Calculated properties

Compound	Symmetry	Case	Functional	Remark	Result
DyAsS	Pnma	-	r2SCAN + spin-orbit coupling	The undoped crystal's own electrons and holes change the coefficient by 10 μV/K or more up to 10¹⁹ per cm³ at 300 K, up to 10¹⁹ at 600 K and up to 10²⁰ at 900 K, and the second set's often at heavier doping and lower temperature too. Those values, of which some even have their sign reversed, hang on the gap, and on giving electrons and holes the same relaxation time. r2SCAN usually makes a gap too narrow. In the DFT code and without spin-orbit coupling, HSE06 gives these bands a gap of 0.03 eV	undoped Seebeck coefficient with scattering by density of states (300 K) 127 μV/K; undoped Seebeck coefficient with scattering by density of states (600 K) 92 μV/K; undoped Seebeck coefficient with scattering by density of states (900 K) 60 μV/K
Ru2SbAs3	Pm	-	r2SCAN meta-GGA	-	elastic constant (C46) -0.4 GPa
NiAs-type LaI	-	-	r2SCAN+rVV10	-	highest mode slope 6.3 cm-1/GPa; highest mode Gruneisen parameter 2.10; least Gruneisen parameter of modes from 50 cm-1 1.8; bulk modulus 47 GPa
ZnNdPO	R-3m, no. 166	CB electrons	r2SCAN + spin-orbit coupling	-	Seebeck coefficient at 600 K (doping 1e+18 per cm³) -687 μV/K; Seebeck coefficient at 600 K (doping 1e+19 per cm³) -489 μV/K; Seebeck coefficient at 600 K (doping 1e+20 per cm³) -293 μV/K; Seebeck coefficient at 600 K (doping 1e+21 per cm³) -114 μV/K
ZrBiAgS4	Imma, no. 74	at 300 K	r2SCAN meta-GGA	-	median free path (heat carriers) 44 nm; median speed (heat carriers) 1.8 km/s; median lifetime (heat carriers) 23 ps
TiFe3Bi3BaO12	R3, no. 146	at 300 K	r2SCAN+U	-	lattice thermal conductivity (a) 1.8 W/(m K); lattice thermal conductivity (b) 1.8 W/(m K); lattice thermal conductivity (c) 2.0 W/(m K)
full-Heusler CrFe2Si	-	-	r2SCAN and PBEsol+U	-	static dielectric constant 57.4
TiYO3F	C2/m, no. 12	-	r2SCAN meta-GGA	-	mean on site force constant (Y) 245 N/m; mean on site force constant (Ti) 383 N/m; mean on site force constant (O) 221 N/m; mean on site force constant (F) 84 N/m
C4H8Li2O8	P-1, no. 2	-	r2SCAN+rVV10	-	mean on site force constant (Li) 80 N/m; mean on site force constant (H) 239 N/m; mean on site force constant (C) 830 N/m; mean on site force constant (O) 473 N/m
Na3LiWO5	P-1	-	r2SCAN meta-GGA	-	volume 11.3 Å³/atom
GeAs4Se7	P-3m1, no. 164	-	r2SCAN+rVV10	-	formation energy -0.11 eV/atom
Ga4HgAs4S	R3m, no. 160	-	r2SCAN meta-GGA	-	energy above hull 13 meV/atom; cohesive energy 3.05 eV/atom; density 5.78 g/cm³; formation energy with spin-orbit coupling -0.428 eV/atom
Ca3Si2P4	P2_1/c, no. 14	at 600 K	r2SCAN meta-GGA	-	lattice thermal conductivity within one 100 nm grain (a) 2.4 W/(m K); lattice thermal conductivity within one 100 nm grain (b) 2.2 W/(m K); lattice thermal conductivity within one 100 nm grain (c) 2.7 W/(m K)
MnGeS4	C2/m, no. 12	-	HSE06 hybrid DFT	-	electronic permittivity 10.3; refractive index 3.21; birefringence 1.244; reflectance below the gap 0.275; electronic polarisability 20.7 Å³ per formula unit
ZnAl2Se4	Fd-3m	holes	r2SCAN + spin-orbit coupling	-	highest power factor over relaxation time (300 K) 35 ×10¹⁰ W/(m K² s); highest power factor over relaxation time (600 K) 60 ×10¹⁰ W/(m K² s); highest power factor over relaxation time (900 K) 74 ×10¹⁰ W/(m K² s)
MgAgPO4	I-4, no. 82	at 300 K	r2SCAN meta-GGA	-	cubic forces at classical thermal displacements percent of harmonic 14; four phonon percent of heat carrying phonons scattering 25; tunnelling percent of conductivity 13
BaFe3P3O12	Imma, no. 74	-	r2SCAN+U	-	rms displacement at 298 K (P, a) 0.066 Å; rms displacement at 298 K (P, b) 0.065 Å; rms displacement at 298 K (P, c) 0.064 Å; rms displacement at 298 K (O, a) 0.087 Å; rms displacement at 298 K (O, b) 0.085 Å; rms displacement at 298 K (O, c) 0.084 Å
Cd2MgS3	Imm2, no. 44	CB electrons	HSE06 + spin-orbit coupling	-	Seebeck coefficient at 900 K (doping 1e+18 per cm³) -442 μV/K; Seebeck coefficient at 900 K (doping 1e+19 per cm³) -250 μV/K; Seebeck coefficient at 900 K (doping 1e+20 per cm³) -94 μV/K
Zr2TiPd4Sb4	I-42m	-	r2SCAN meta-GGA	signs depend on the cell's orientation	piezoelectric strain coefficient (d14) -0.2 pC/N; piezoelectric strain coefficient (d36) 0.3 pC/N
Ta7Cu3O19	P6_3/m, no. 176	CB electrons	r2SCAN + spin-orbit coupling	-	Seebeck coefficient at 600 K (doping 1e+18 per cm³) -649 μV/K; Seebeck coefficient at 600 K (doping 1e+19 per cm³) -451 μV/K; Seebeck coefficient at 600 K (doping 1e+20 per cm³) -255 μV/K; Seebeck coefficient at 600 K (doping 1e+21 per cm³) -68 μV/K
Hg3MgTe4	I-42m, no. 121	-	r2SCAN + spin-orbit coupling	The undoped crystal's own electrons and holes change the coefficient by 10 μV/K or more up to 10¹⁸ per cm³ at 300 K, up to 10¹⁹ at 600 K and up to 10¹⁹ at 900 K, and the second set's often at heavier doping and lower temperature too. Those values, of which some even have their sign reversed, hang on the gap, and on giving electrons and holes the same relaxation time. r2SCAN usually makes a gap too narrow. HSE06 gives these bands a gap of 0.54 eV	undoped conductivity over relaxation time (a, 300 K) 0.026 ×10¹⁸ per Ω m s; undoped conductivity over relaxation time (a, 600 K) 0.36 ×10¹⁸ per Ω m s; undoped conductivity over relaxation time (a, 900 K) 1.0 ×10¹⁸ per Ω m s; undoped conductivity over relaxation time (c, 300 K) 0.025 ×10¹⁸ per Ω m s; undoped conductivity over relaxation time (c, 600 K) 0.34 ×10¹⁸ per Ω m s; undoped conductivity over relaxation time (c, 900 K) 0.99 ×10¹⁸ per Ω m s
ceria (CeO2)	Fm-3m, no. 225	CB electrons	r2SCAN + spin-orbit coupling	The electrons are so heavy that they may hop rather than move in bands, which the calculation assumes	Seebeck coefficient at 600 K (doping 1e+18 per cm³) -940 μV/K; Seebeck coefficient at 600 K (doping 1e+19 per cm³) -742 μV/K; Seebeck coefficient at 600 K (doping 1e+20 per cm³) -544 μV/K; Seebeck coefficient at 600 K (doping 1e+21 per cm³) -345 μV/K
Hf2ZrNi4As4	Pm	at 600 K	r2SCAN meta-GGA	-	frequency below which heat is carried (50%) 49 cm-1; frequency below which heat is carried (90%) 99 cm-1
GdBaCl5	C2/c, no. 15	-	r2SCAN+rVV10	-	energy above hull 0.0 meV/atom; cohesive energy 4.72 eV/atom; density 4.37 g/cm³